Computed values

* Zn2HgAuAs2Br2 (Pmma, No. 51): r²SCAN net spin moment 0.0 Bohr magnetons per atom
* Ga2InN3 (Cmc21, No. 36): r²SCAN formation energy per atom -0.5 eV/atom
* NbAl7Cu8O16(201) slab (R-3m, No. 166): r²SCAN (remark: perhaps lowered by a distortion) surface energy 0.9 J m-2
* AlCuSm (P-62m, No. 189): r²SCAN (remark: 4f levels left out) theoretical Eg 0.0 eV